optB86b-vdW run on trigonal Ta2Te3Se (P-3m1, no. 164) (remark: doubtful: it includes the strain energy of another functional's geometry) finished: enthalpy of mixing ΔH_mix from the P-3m1 end members TaSe2 and TaTe2 = 6.179 meV atom⁻¹